Simulation summary

Within DD-RSH-CAM, Pt on Ga's site in zinc-blende GaAs (F-43m) is found to have a d_min(Pt–As), q = +1 of 2.38 Å, a Δr(Pt) from the lattice site, q = +1 of 0.20 Å, a d_min(Pt–As), q = 0 of 2.40 Å, a Δr(Pt) from the lattice site, q = 0 of 0.15 Å, a d_min(Pt–As), q = -1 of 2.37 Å and a Δr(Pt) from the lattice site, q = -1 of 0.05 Å.